The recoil ejection of SiO from the surface of Si0.5Ge0.5(100)-(2×1) with one H per dimer atom plus 19.6 additional O per nm² (kick along the outward normal to the group SiO as a whole with ligands that it shared with its neighbours, which has 2 Si-O, 1 Si-Ge and 1 O-Si bonds to the surface and whose Si lies 4.75 Å below the highest atom, 1.22 nm² cell at 0 K) was studied in r2SCAN molecular dynamics (remark: not checked against measurements; may be off, as the trajectory didn't conserve energy well), where its estimated kinetic energy of outward center-of-mass motion of escaped SiO for a recoil of 16.37 eV equals 0.15 eV.